Computed values

Task: estimate the EAM (force field) result for Fe3NiCo2 (Cmmm) (remark: doubtful: it relaxed to a cell whose proportions differ from the given one's by over 8%).
Answer: volume per atom 11.4 A^3/atom

Task: estimate the MACE-MPA-0 (machine-learned potential) result for hexagonal W4VN5 (P-6m2, no. 187).
Answer: bulk modulus 441 GPa

Q: What does LDA give for AgCuIn2Te4 (I-42m) (+2% biaxial strain in the (001) plane, other dimensions held)?
A: The total energy per atom referenced to zero strain is 8.656 meV atom⁻¹ and the mean biaxial stress (tension positive) is 2.150 GPa.

Q: What does HSE06 give for RbCsZn2AsP (C2/m)?
A: The calculated bandgap is 1.20 eV.

Task: estimate the r²SCAN result for Rh2AlSi2 (C2/m).
Answer: electronic density of states near the Fermi level (within about 0.4 eV) 0.229 states/eV per atom

Q: What does PET-OMat-S (machine-learned potential) give for tetragonal La3Cu (P4/mmm, no. 123)?
A: The minimum optical phonon frequency ω_min at the Γ point (imaginary modes negative) is 56.19 cm^-1.

Task: estimate the GGA-PBEsol result for tetragonal In4AlPSb4 (I-4m2, no. 119).
Answer: minimum optical phonon frequency ω_min at the Γ point (imaginary modes negative) 34.08 cm^-1, Tr(κL)/3 at 300 K 9.076 W/(m·K), 300 K lattice thermal conductivity (LTC) transverse to the c axis 10.44 W/(m·K) and average κL at 300 K (isotopically pure) 9.118 W/(m·K)

Q: What does r2SCAN+D3(BJ)-ATM give for tetragonal Ba3CaSe4 (P4/mmm, no. 123)?
A: The minimum optical phonon frequency ω_min at the Γ point (imaginary modes negative) is 39.85 cm^-1, the mean electronic dielectric constant ε∞ is 4.880, the static refractive index n(0) averaged over directions is 2.209 and the birefringence Δn (ne − no) is 0.002.

Q: What does optB88-vdW give for ZrNbMoIr (F-43m)?
A: The volume per atom is 17.2 A^3/atom.

Task: estimate the HISS result for orthorhombic PtIr (Pmmn, no. 59).
Answer: electronic density of states near the Fermi level (within about 0.2 eV) 0.698 states/eV per atom and average vF 5.505 10⁵ m/s

Task: estimate the r2SCAN+D4 result for SiO2 (P21/c) (+0.75% biaxial strain in the (100) plane).
Answer: mean electronic dielectric constant ε∞ 2.163 and static refractive index n(0) averaged over directions 1.471
When unstrained SiO2 (amorphous, fused silica glass) is measured, the refractive index is 1.458 (at 589 nm). When unstrained SiO2 (phase not stated) is measured, the electronic permittivity is 2.3 (from n squared).

Task: estimate the PBEsol+SOC result for tetragonal Pd2AuAl (P4/mmm, no. 123).
Answer: electronic density of states near the Fermi level (within about 0.2 eV) 0.312 states/eV per atom and average vF 7.771 10⁵ m/s

Q: What does GGA-PBEsol give for Hg5MgS4Te2 (P3m1)?
A: The volume per atom is 27.7 A^3/atom.

Task: estimate the r²SCAN result for LaRhGe (P4/nmm).
Answer: electronic density of states near the Fermi level (within about 0.2 eV) 0.756 states/eV per atom, polarization-averaged intraband plasma energy 2.056 eV, in-plane Drude plasma frequency 2.099 eV, free-carrier plasma energy in the c direction 1.970 eV, bulk resistivity × MFP, directional mean 34.43 10⁻¹⁶ Ω m² and basal-plane ρλ 31.68 10⁻¹⁶ Ω m²

Task: estimate the r²SCAN result for tetragonal Y2ScInN4 (P4/mmm, no. 123).
Answer: lattice constant a 4.764 Å, c 4.741 Å, mass density 6.074 g/cc, average nearest-neighbor distance ⟨dNN⟩ 2.371 Å, smallest first-neighbour distance of indium 2.371 Å and maximum distance from In to its first-shell neighbors 2.382 Å

Task: estimate the r²SCAN result for TiSi3C4 (R3m).
Answer: volume per atom 11.0 A^3/atom